Compound	System	Theory	Remark	EB(Zr 3d5/2) (adsorbate-free surface E_vac = 0, calibrated to one experimental line) [eV]
ZrO₂(1̄11) (monoclinic, clean surface)	surface Zr atom (bonded to 6 O, and to N of the adsorbate; 0.9 Å below the adsorbate-free surface's top heavy atom; one of 2 alike) beside intact adsorbed Ti(NMe2)4, surface concentration Γ = 0.75 nm⁻²	HSE06 ΔSCF on r²SCAN+rVV10 geometries	its lab check passed, but had no case like this; its calibration, in a metal, may not carry over; less sure for a transition metal in a compound	186.44